Si(100)-(2×1), with one Cl on each dimer atom, one impact of a neutral 25 eV Ar atom, incident along the normal, aimed at a point 0.1 Å from the highest Si atom, on a line that passes 0.75 Å from Cl 1.9 Å above the top and 0.10 Å from Si at the top, slab at 0 K, at the moment of the greatest force on the projectile / RPBE on r2SCAN geometries (remark: not checked against measurements; one trajectory, not a mean) / E_pot relative to the resting slab plus the isolated projectile 10.84 eV
bare Pt(111), one impact of a neutral 4 eV Xe atom, incident at 45° from the normal, on a line that passes 1.34 Å from Pt at the top and 1.03 Å from Pt at the top, slab at 0 K, at the moment of the greatest force on the projectile / RPBE on r2SCAN geometries (remark: not checked against measurements; one trajectory, not a mean) / E_pot relative to the resting slab plus the isolated projectile 2.54 eV
adsorbate-free W(110), one impact of a neutral 5 eV Cl atom, normal incidence, aimed 0.1 Å from the topmost W atom, impact parameters 0.10 Å to top-layer W and 1.48 Å to W lying 2.1 Å below the top, slab temperature 0 K, at maximum force on the projectile / PBEsol on r2SCAN geometries (remark: not checked against measurements; one trajectory, not a mean) / E_pot relative to the resting slab plus the isolated projectile 3.79 eV
clean (-111) surface of monoclinic HfO2, one impact of a neutral 15 eV Ar atom, incident along the normal, on a line that passes 0.80 Å from O 1.2 Å below the top and 1.59 Å from Hf 1.2 Å below the top, slab at 0 K, at the moment of the greatest force on the projectile / r2SCAN meta-GGA (remark: not checked against measurements; one trajectory, not a mean) / E_pot relative to the resting slab plus the isolated projectile 8.92 eV
rearranged form of amorphous SiO2 with F, one impact of a neutral 50 eV Ar atom, incident along the normal, aimed at a point 0.1 Å from the middle of the widest gap between the top atoms, on a line that passes 1.84 Å from F 0.5 Å below the top and 1.56 Å from O 1.2 Å below the top, slab at 0 K, at the moment of the greatest force on the projectile / r2SCAN meta-GGA (remark: not checked against measurements; one trajectory, not a mean; a learned potential made the glass) / E_pot relative to the resting slab plus the isolated projectile 20.74 eV
graphite(0001), one impact of a neutral 14 eV Ar atom, incident at 45° from the normal, on a line that passes 2.00 Å from C at the top and 1.01 Å from C at the top, slab at 0 K, at the moment of the greatest force on the projectile / PBEsol on r2SCAN geometries (remark: not checked against measurements; one trajectory, not a mean) / E_pot relative to the resting slab plus the isolated projectile 4.88 eV